Formula, Space group, Case, Method, Remark, Result
Mg₂IrAl₃, "P6₃/mmc, hexagonal", -, DFT (r2SCAN), -, V/N 16.6 A^3/atom
Ba₂Se₃, "I4₁md, tetragonal", "(110) face, slab thickness = 8.6 Å", hybrid DFT (HSE06), -, calculated electronic band gap 2.48 eV
L12 NbRh₃, -, "(311) face, slab thickness = 7.0 Å", hybrid DFT (HSE06), -, workfunction 4.23 eV
ZnHgGe2P3As, P1, -, hybrid DFT (HSE06), -, ΔE_f -0.13 eV/atom
sodium trifluorocuprate (NaCuF₃), "Pnma, orthorhombic", -, PBEsol+DMFT, -, calculated electronic band gap 5.47 eV
ordered Si₀.₅Ge₀.₃₁₂₅Sn₀.₁₈₇₅, "P3m1, trigonal", "neutral germanium-site vacancy (V_Ge) (site 5 of 5), cell size N_atoms = 64", DFT (r2SCAN), "doubtful: the moment doesn't fit the electron count, so bands are partly filled on this k-mesh", net magnetic moment of the simulation cell (spin only) 0.667 Bohr magnetons; largest on-site spin moment 0.197 Bohr magnetons
TiNbMo₅, "Fmm2, orthorhombic", "chromium substitutional on molybdenum (Cr_Mo) (site 4 of 5), x_Cr = 10%", DFT-PBEsol, -, density of states within about 0.4 eV of the Fermi energy 0.831 states/eV per atom
Ca₃MgPd₈, "P1, triclinic", "neutral calcium-site vacancy (V_Ca) (next to 4 Ca and 12 Pd), 36-atom simulation cell, with respect to the elemental phases", DFT (r2SCAN), -, formation energy 2.33 eV
In₂Al₃GaSe₆, "Cm, monoclinic", -, HSE06+D3, -, ΔH_mix relative to InGa₂Se₃ (C2/m) and InAl₂Se₃ (C2/m) -8.261 meV atom⁻¹
YSc₄AlN₆, "Pm, monoclinic", "neutral antisite yttrium on the scandium sublattice (Y_Sc) (site 1 of 4), 24-atom simulation cell, with respect to the elemental phases", DFT (r2SCAN), -, formation energy 1.31 eV
Ta₄NiP, "P4/mcc, tetragonal", -, DFT-PBEsol, -, ΔE_f -0.52 eV/atom
NiSe, R-3m, -, rVV10, -, calculated electronic band gap 0.00 eV
B₆P₅As, "Cm, monoclinic", "neutral native arsenic interstitial (Asᵢ), 24-atom simulation cell, with respect to the elemental phases", DFT (r2SCAN), -, formation energy 9.15 eV
ZnMn₃O₇, "R3̄, rhombohedral", "neutral native manganese interstitial (Mnᵢ), 44-atom simulation cell, with respect to the elemental phases", DFT-PBEsol, not the ground state, formation energy -1.12 eV
FeCo2Pt, -, "(100) film, about 7 Å thick", HISS, -, density of states within about 0.2 eV of the Fermi energy 0.219 states/eV per atom; spin polarisation in the vicinity of the Fermi level -10.60 %; largest on-site spin moment 3.482 Bohr magnetons
ZrIrCoZn, F-43m, "(110) surface, 4.3 Å film", DFT (r2SCAN), -, average nearest-neighbor distance 2.464 Å; vertical distance between the film's topmost and bottommost nuclei 2.511 Å; shortest interatomic distance d_min 2.374 Å